Formula & System & Method & Remark & Result \\
\hline
pristine Co(0001) & surface Co atom (bonded to 9 Co, and to 2 C of the adsorbate; 0.2 Å above the adsorbate-free surface's top heavy atom) beside reacted AlEt3 (split into C4H10Al (on Co) and C2H5 (on Co)), coverage 1.19 per nm² & PBEsol ΔSCF on r²SCAN+rVV10 geometries & its lab check passed, but had no case like this; its calibration, in a metal, may not carry over; other products may be lower; about the mean of a spin-split line & binding energy of the Co 2p3/2 photoemission line (zero at the Fermi level, calibrated using one measured line) 778.21 eV \\
gas-phase DEA reaction WO$_3$ + e⁻ → WO$_2$ + O⁻ & - & r²SCAN-D4//ωB97X-D3(BJ) & not checked against measurements & reaction threshold energy from thermochemistry at 0 K 4.88 eV \\
stepped Cl-covered Si(001)-(2×1) with SB steps of the rebonded type & reaction Ge2H6(g) + Cl* → GeH3* + GeH3Cl(g) (exchange with a surface group; the two bonds swap partners) at a surface Si atom that is rebonded to a step, 4.73 nm² cell & r²SCAN+rVV10 & other bonds change too; the product isn't quite the equation's & change in the reaction energy on including ZPE, for separated reactants going to separated products -0.04 eV \\
aqueous-phase [Co(C$_2$H$_4$NO$_2$)(H$_2$O)$_4$]+ & octahedral, quartet, ligand bound by 1 amine N and 1 carboxyl O; ligand, in any protonation state: glycinate & B3LYP-D4/C-PCM with 12 explicit outer waters & - & average bond distance between Co and the carboxyl O of the ligand 2.103 Å; mean Co–N_amine distance 2.133 Å; mean Co–O(water) bond distance 2.167 Å; no. of H-bonds donated to outer H₂O 10; no. of H-bonds accepted from outer H₂O 5 \\
amorphous In-Ga-Zn oxide (In:Ga:Zn = 1:3:2) & O atom (bonded to 1 In, 1 Ga and 1 Zn; 2.92 Å from the defect) at interstitial H (charge -1; as H on metal; nearest metals Zn at 1.7 Å, Zn at 1.7 Å, Zn at 2.4 Å, Zn at 3.1 Å and In at 3.1 Å) & DFT (r2SCAN) & not checked against measurements; a learned potential made the glass; usually not the lowest form at this charge; without the cell's charged background, about 0.2 eV higher per unit of positive charge; with the core hole its sign may differ & O 1s binding energy shift without final-state effects, relative to the O average in the defect-free film -0.16 eV; initial-state ΔBE(O 1s) vs. the same atom without the defect -0.08 eV \\
bilayer 3R-WSe$_2$ with stacking sequence AbA-BcB from bottom to top & under a vertical pressure of 0.5 GPa, sites lettered from the bottom, anions in capitals & HSE06 on r²SCAN+rVV10 geometries & not checked against measurements & Γ-point valence band edge referenced to the upper vacuum level -5.399 eV; contribution of layer 1 from the bottom to the valence band maximum 47 %; contribution of layer 2 from the bottom to the valence band maximum 53 %; E$_{CBM}$ at K w.r.t. the vacuum above the top surface -3.519 eV; proportion of the conduction-band-edge state localised in layer 1 from the bottom 100 %; proportion of the conduction-band-edge state localised in layer 2 from the bottom 0.00 % \\
the gas-phase ion-pair formation e⁻ + PBr → P⁺ + Br⁻ + e⁻ & - & CCSD(T)//ωB97X-D3(BJ) & not checked against measurements & reaction threshold energy from thermochemistry at 0 K 9.83 eV \\
amorphous InGaZnO4 of low density (5.53 g/cm³) & Zn atom (bonded to 4 O at 1.91 to 2.06 Å), defect-free, quenched sample 4 & LAK on r²SCAN geometries & such values missed their lab check; a learned potential made the glass & C_Q (e²qQ/h) of ⁶⁷Zn -9.3 MHz \\
gaseous TeO2Cl2 & name: dichlorodioxotellurium & CCSD(T)//ωB97X-D3(BJ) & - & adiabatic electron affinity 3.22 eV \\
CH$_2$CNCH$_2$* fragmentation step giving CH$_2$N* + CH$_2$C* on a RhAl(110) slab with an Al/Rh mixed termination & - & RPBE//rev-vdW-DF2 & not checked against measurements & reaction energy relative to isolated adsorbed species, without coadsorbate interactions 0.01 eV \\
interstitial O at the asymmetric 52.2° grain boundary (3 -4 0)/(2 -11 10) (Σ75) in fcc Rh & site ranked 3 of 164 from the most stable by a learned potential, 0.92 solute atoms per nm² & DFT (r2SCAN) & not checked against measurements & impurity segregation energy from the most stable site in the rhodium bulk (negative if the impurity is bound) -1.50 eV \\
isolated neutral Rh–La atom pair & lowest electronic state found, positive if the La end is positive & scalar-relativistic r²SCAN & - & dipole moment function μ(R) at R = 0.35 Å 1.08 D; dipole moment function μ(R) at R = 0.4 Å 2.10 D; dipole moment function μ(R) at R = 0.45 Å 4.14 D; dipole moment function μ(R) at R = 0.5 Å 1.29 D; dipole moment function μ(R) at R = 0.6 Å -1.55 D; dipole moment function μ(R) at R = 0.7 Å 2.49 D \\
SiH$_2$Cl(ads) → SiH$_2$(ads) + Cl(ads) on Si-terminated Mo$_3$Si(110) & - & harmonic transition-state theory on rev-vdW-DF2 & this method missed its lab check on barriers & log10 of the rate constant of the forward reaction in s⁻¹ at 200 °C 11.1; log10 of the rate constant of the forward reaction in s⁻¹ at 300 °C 11.4; log10 of the rate constant of the forward reaction in s⁻¹ at 400 °C 11.5; log10 k$_b$ (s⁻¹ per site, unit coverages) at 300 °C 10.6 \\
Ag(111) surface carrying 6.9 adsorbed chlorine atoms per nm², with no termination before adsorption & reaction 1/2 Cl2(g) → Cl(surface), 0.86 nm² cell & r²SCAN+rVV10 & this method missed its lab check & mean reaction energy between zero coverage and this coverage -1.83 eV; mean ΔE$_{rxn}$ from 4.6 nm⁻² up to this coverage -1.44 eV \\
rutile TiO$_2$ & Ti-site vacancy, charge 0, spin 1, about C1 symmetry, nucleus: Ti with 6 O at 1.80 to 2.06 Å, 4.04 Å from the atom with the most spin & DD-PBE0 on HSE06 geometries & the state is in doubt; the sign means little, as η is near 1 & C$_Q$(⁴⁷Ti) -23.5 MHz \\
second intermediate in the aqueous cleavage of the Si-N bond of Si(NHSiH3)2F-NHSiH3 (a cluster model of silicon nitride) by F⁻ & 3 further explicit waters, etchant at 1 mol/L, associative path; at this point: adduct & B3LYP-D4/C-PCM & - & silicon–nitrogen separation along the bond to the leaving group 1.733 Å; Si–O distance to the incoming group 1.686 Å; bond angle between the newly attached and departing groups 119 degrees \\